Calculated properties

With DFT-r2SCAN, we obtain for Ca2OsH6 (Fm-3m) a CBM effective mass of 0.76 mₑ.